## beta-BeO, Si-for-Be substitution, site fraction 1/16
HSE06 results
remark: doubtful: it includes the strain energy of another functional's geometry
substitutional energy: 6.53 eV

## orthorhombic TaIr2 (No. 62), Nb-for-Ta substitution, site fraction 1/8
OFR2 results
remark: doubtful: it includes the strain energy of another functional's geometry
substitutional energy: 0.19 eV

## monoclinic AgTl3Te2 (No. 14), Hg-for-Tl substitution (12-fold site), site fraction 1/12
PET-OMat-S (machine-learned potential) results
substitutional energy: 0.71 eV

## hexagonal CePd2In (No. 194), Ag-for-In substitution, site fraction 1/8
MACE-MPA-0 (machine-learned potential) results
substitutional energy: 0.90 eV